[DFT (r2SCAN)] PbSnO3 [Fd-3m]: energy of formation = -1.46 eV per atom